Crystal  Space group  System  Functional  Remark  Electron effective mass [electron masses]
3C-CGe  -  under biaxial strain of +1% in the (001) plane  GLLB-SC  -  0.33
AlGa2In3N6  Cm  +0.5% axial strain in the [001] direction  DFT (PBE)  -  0.08
2H-CuO2Sc  P63/mmc  under biaxial strain of -2% in the (0001) plane  DFT (PBE)  doubtful  1.15
BaSnHfZrO6  R3m  -  DFT (PBE)  -  0.81
h-BN  P63/mmc  -2.25% biaxial strain in the (0001) plane, other dimensions held  DFT (r2SCAN)  -  0.55
O3SnZn  R3c  under biaxial strain of +2% in the (0001) plane  DFT (PBE)  -  0.16
KRbSe3  Cmc21  -  DFT (r2SCAN)  -  0.51
CdS3Zn2  P3m1  under biaxial strain of +1.6% in the (0001) plane  mBJ  -  0.28
Ge3HfO8  C2/m  -  rev-vdW-DF2  -  0.27
CdGeO2  P4/nmm  -  DFT (LDA)  -  0.52
AsNb2O10Ta  Pm  -  DFT (PBE)  doubtful: it relaxed to a cell whose proportions differ from the given one's by over 8%  1.25
Hf3ZrO8  P-42m  -0.5% biaxial strain in the (001) plane  PW91  -  0.91